Calculated properties

reduced-density amorphous InGaZnO4 (ρ = 5.53 g cm⁻³), O atom (bonded to 2 In and 2 Zn; 3.42 Å from the defect) at interstitial H (charge -1; as a hydroxyl; nearest metals Zn at 2.4 Å, Ga at 2.5 Å, In at 2.5 Å, In at 2.8 Å and Ga at 3.2 Å); HSE06 on r2SCAN geometries (remark: such values missed their lab check; a learned potential made the glass; metals trap two of the electrons, and in HSE06 such forms are almost never as stable as charge +1; includes a lasting rearrangement of the glass; the sign means little, as η is near 1); ¹⁷O C_Q: -3.12 MHz